{"compound": "Al4TeSeS2", "space_group": "#156", "method": "HSE06@PBE", "calculated Eg [eV]": 1.18}